Computed values

[r2SCAN+DMFT at 600 K with a fixed double counting, paramagnetic] Nb4GaC3 (P63/mmc): gap in the paramagnetic DMFT spectral function = 0.0 eV, m*/m_DFT from DMFT = 1.06, Sommerfeld constant per formula unit calculated within DMFT = 5.6 mJ/(mol K²), DMFT instantaneous local magnetic moment = 1.677 μB, local magnetic moment at long times in dynamical mean-field theory = 0.05 μB